Calculated properties

SiH₃Cl adsorbate on the silicon-terminated (111) face of TiSi₂ in the C54 structure by optB88-vdW//rev-vdW-DF2 (remark: the same calculation in rev-vdW-DF2 missed its lab check on binding energies; a pose with a barely broken bond is lower; some starts fell apart, so it may be short-lived) -> harmonic free energy of adsorption at 10 Pa and 200 °C 0.71 eV, harmonic free energy of adsorption at 10 Pa and 300 °C 0.92 eV, harmonic free energy of adsorption at 10 Pa and 400 °C 1.12 eV
cyclo[C(CH2CH3)CH2CH2CH2CH] adsorbed on Co(0001) by r2SCAN+rVV10//rev-vdW-DF2 (remark: the same calculation in rev-vdW-DF2 missed its lab check on binding energies) -> harmonic free energy of adsorption at 10 Pa and 200 °C 0.01 eV, harmonic free energy of adsorption at 10 Pa and 300 °C 0.30 eV, harmonic free energy of adsorption at 10 Pa and 400 °C 0.58 eV
adsorbed AlH₃(N(CH₃)₃) on Ir(111) by optB88-vdW//rev-vdW-DF2 (remark: the same calculation in rev-vdW-DF2 missed its lab check on binding energies) -> harmonic free energy of adsorption at 10 Pa and 200 °C -2.92 eV, harmonic free energy of adsorption at 10 Pa and 300 °C -2.66 eV, harmonic free energy of adsorption at 10 Pa and 400 °C -2.40 eV
adsorbed CO on Al/Sc-terminated Al₃Sc(111) by RPBE//rev-vdW-DF2 (remark: the same calculation in rev-vdW-DF2 missed its lab check on binding energies; some starts fell apart, so it may be short-lived) -> harmonic free energy of adsorption at 10 Pa and 200 °C 0.31 eV, harmonic free energy of adsorption at 10 Pa and 300 °C 0.53 eV, harmonic free energy of adsorption at 10 Pa and 400 °C 0.75 eV
Al(C₂H₅)₂(CH₃) adspecies on the Al termination of Al₃Ti(110) by r2SCAN+rVV10//rev-vdW-DF2 (remark: the same calculation in rev-vdW-DF2 missed its lab check on binding energies; some starts fell apart, so it may be short-lived) -> harmonic free energy of adsorption at 10 Pa and 200 °C 0.21 eV, harmonic free energy of adsorption at 10 Pa and 300 °C 0.51 eV, harmonic free energy of adsorption at 10 Pa and 400 °C 0.80 eV
SiF₄ on tetragonal MoSi₂(112) with Si termination by optB88-vdW//rev-vdW-DF2 (remark: the same calculation in rev-vdW-DF2 missed its lab check on binding energies) -> harmonic free energy of adsorption at 10 Pa and 200 °C 0.78 eV, harmonic free energy of adsorption at 10 Pa and 300 °C 0.99 eV, harmonic free energy of adsorption at 10 Pa and 400 °C 1.20 eV
SiCl3CH3 adsorbed on Si-terminated tetragonal WSi2(112) by rev-vdW-DF2 (remark: this method missed its lab check on binding energies) -> harmonic free energy of adsorption at 10 Pa and 200 °C 0.77 eV, harmonic free energy of adsorption at 10 Pa and 300 °C 1.01 eV, harmonic free energy of adsorption at 10 Pa and 400 °C 1.24 eV
Ru(101̄5) with adsorbed CH₃CH₂CH₃ by optB88-vdW//rev-vdW-DF2 (remark: the same calculation in rev-vdW-DF2 missed its lab check on binding energies) -> harmonic free energy of adsorption at 10 Pa and 200 °C 0.47 eV, harmonic free energy of adsorption at 10 Pa and 300 °C 0.71 eV, harmonic free energy of adsorption at 10 Pa and 400 °C 0.94 eV